Computed values

K2Te2 (space group P-62m) by r²SCAN+rVV10 → average net Bader charge per K atom 0.80 e, average net Bader charge per Te atom -0.80 e
Sr6RhAu3 (space group P21/c) by r2SCAN meta-GGA → average net Bader charge per Sr atom 1.25 e, average net Bader charge per Rh atom -2.28 e, average net Bader charge per Au atom -1.73 e
TiNb3Ga4 (space group No. 31) by r2SCAN meta-GGA → average net Bader charge per Ti atom 1.03 e, average net Bader charge per Nb atom 0.51 e, average net Bader charge per Ga atom -0.64 e
LiAcW2O8 (space group P-1) by r2SCAN meta-GGA → average net Bader charge per Li atom 0.91 e, average net Bader charge per Ac atom 2.43 e, average net Bader charge per W atom 3.08 e, average net Bader charge per O atom -1.19 e
ordered K0.25Li0.75PaS3 (space group No. 204) by r2SCAN meta-GGA → average net Bader charge per K atom 0.84 e, average net Bader charge per Li atom 0.92 e, average net Bader charge per Pa atom 2.37 e, average net Bader charge per S atom -1.09 e
Ba2BeAs2 (space group No. 72) by r²SCAN+rVV10 → average net Bader charge per Ba atom 1.29 e, average net Bader charge per Be atom 1.47 e, average net Bader charge per As atom -2.03 e
Nb2Ni3B2 (space group No. 65) by r2SCAN meta-GGA → average net Bader charge per Nb atom 1.37 e, average net Bader charge per Ni atom -0.30 e, average net Bader charge per B atom -0.92 e
Mg2Ni6N (space group No. 225) by r2SCAN meta-GGA → average net Bader charge per Mg atom 1.59 e, average net Bader charge per Ni atom -0.33 e, average net Bader charge per N atom -1.21 e
V3Cr2B6 (space group Cmmm) by r2SCAN meta-GGA → average net Bader charge per V atom 1.22 e, average net Bader charge per Cr atom 0.73 e, average net Bader charge per B atom -0.86 e
CsBaFe2Br8 (space group No. 1) by r²SCAN+U+rVV10 → average net Bader charge per Cs atom 0.87 e, average net Bader charge per Ba atom 1.57 e, average net Bader charge per Fe atom 1.31 e, average net Bader charge per Br atom -0.63 e
Ti3Zn2Al2 (space group No. 65) by r2SCAN meta-GGA → average net Bader charge per Ti atom 0.92 e, average net Bader charge per Zn atom -0.88 e, average net Bader charge per Al atom -0.50 e
AlH2Cl3 (space group No. 63) by r²SCAN+rVV10 → average net Bader charge per Al atom 2.47 e, average net Bader charge per H atom 0.00 e, average net Bader charge per Cl atom -0.82 e
TiCu2 (space group I4/mmm) by r2SCAN meta-GGA → average net Bader charge per Ti atom 1.32 e, average net Bader charge per Cu atom -0.66 e
LiLuPdSi (space group No. 216) by r2SCAN meta-GGA → average net Bader charge per Li atom 0.84 e, average net Bader charge per Lu atom 1.51 e, average net Bader charge per Pd atom -1.36 e, average net Bader charge per Si atom -0.99 e
CoIr (space group Pmmn) by r2SCAN meta-GGA → average net Bader charge per Co atom 0.38 e, average net Bader charge per Ir atom -0.38 e
Rb4AgAuSb2 (space group No. 12) by r²SCAN+rVV10 → average net Bader charge per Rb atom 0.73 e, average net Bader charge per Ag atom -0.30 e, average net Bader charge per Au atom -0.73 e, average net Bader charge per Sb atom -0.94 e
ZrCu2Al2 (space group No. 129) by r2SCAN meta-GGA → average net Bader charge per Zr atom 1.54 e, average net Bader charge per Cu atom -2.11 e, average net Bader charge per Al atom 1.34 e
CaSc3Al8 (space group No. 156) by r2SCAN meta-GGA → average net Bader charge per Ca atom 1.22 e, average net Bader charge per Sc atom 1.37 e, average net Bader charge per Al atom -0.67 e
C6H14Cl4N4 (space group No. 58) by r²SCAN+rVV10 → average net Bader charge per C atom 0.26 e, average net Bader charge per H atom 0.44 e, average net Bader charge per N atom -1.19 e, average net Bader charge per Cl atom -0.75 e
Mg6In2Ga (space group No. 189) by r2SCAN meta-GGA → average net Bader charge per Mg atom 1.43 e, average net Bader charge per In atom -2.69 e, average net Bader charge per Ga atom -3.18 e
RbBiHgI6 (space group P312) by r²SCAN+rVV10 → average net Bader charge per Rb atom 0.83 e, average net Bader charge per Bi atom 1.22 e, average net Bader charge per Hg atom 0.57 e, average net Bader charge per I atom -0.44 e
K3LaP2S8 (space group No. 14) by r²SCAN+rVV10 → average net Bader charge per K atom 0.85 e, average net Bader charge per La atom 1.93 e, average net Bader charge per P atom 1.65 e, average net Bader charge per S atom -0.97 e
LiCuCdF6 (space group No. 163) by r2SCAN meta-GGA → average net Bader charge per Li atom 0.92 e, average net Bader charge per Cu atom 1.76 e, average net Bader charge per Cd atom 1.57 e, average net Bader charge per F atom -0.71 e
Ti4FeRh3 (space group P4/mmm) by r2SCAN meta-GGA → average net Bader charge per Ti atom 1.38 e, average net Bader charge per Fe atom -1.21 e, average net Bader charge per Rh atom -1.44 e
CoBe4Ga (space group No. 216) by r2SCAN meta-GGA → average net Bader charge per Co atom -1.37 e, average net Bader charge per Be atom 1.42 e, average net Bader charge per Ga atom -0.24 e
Mn6Co5Ni (space group No. 71) by r2SCAN meta-GGA → average net Bader charge per Mn atom 0.50 e, average net Bader charge per Co atom -0.48 e, average net Bader charge per Ni atom -0.58 e
TiNb5 (space group No. 65) by r2SCAN meta-GGA → average net Bader charge per Ti atom 0.89 e, average net Bader charge per Nb atom -0.18 e
KSrCuBr4 (space group No. 11) by r²SCAN+rVV10 → average net Bader charge per K atom 0.86 e, average net Bader charge per Sr atom 1.59 e, average net Bader charge per Cu atom 0.48 e, average net Bader charge per Br atom -0.73 e
ordered Ba0.5Sr2.5As2 (space group No. 12) by r²SCAN+rVV10 → average net Bader charge per Ba atom 1.23 e, average net Bader charge per Sr atom 1.37 e, average net Bader charge per As atom -2.02 e
Sc8CO3N3 (space group No. 166) by r2SCAN meta-GGA → average net Bader charge per Sc atom 1.67 e, average net Bader charge per C atom -2.17 e, average net Bader charge per O atom -1.54 e, average net Bader charge per N atom -1.98 e
Li4FeW3O12 (space group No. 3) by r²SCAN+U → average net Bader charge per Li atom 0.91 e, average net Bader charge per Fe atom 1.51 e, average net Bader charge per W atom 3.16 e, average net Bader charge per O atom -1.22 e
Na6CaI8 (space group No. 225) by r²SCAN+rVV10 → average net Bader charge per Na atom 0.87 e, average net Bader charge per Ca atom 1.52 e, average net Bader charge per I atom -0.84 e